Simulation summary

Crystal  Symmetry  Theory  Remark  Highest zone-center phonon frequency [cm⁻¹]
Hf2CN  R-3m  DFT (PBEsol)  without LO-TO splitting  661